Simulation summary

HfGeO4 in P-4m2
functional: DFT (LDA)
mean electron mass: 0.23 m_e